InGaZnO4 with an amorphous structure, H atom (of a hydroxyl; nearest O at 0.990 and 1.62 Å; its O has Zn at 1.98 Å (which has 4 O), In at 2.32 Å (6 O), In at 2.37 Å (7 O)) at interstitial H (charge -1; as a hydroxyl; nearest metals In at 2.6 Å, Zn at 2.6 Å, Ga at 2.7 Å, In at 2.7 Å and In at 2.7 Å) / LAK on r2SCAN geometries (remark: such values missed their lab check, which had only other elements; a learned potential made the glass; metals trap two of the electrons, and in HSE06 such forms are almost never as stable as charge +1) / quadrupole coupling C_Q of ²H 0.206 MHz / field-gradient asymmetry η 0.05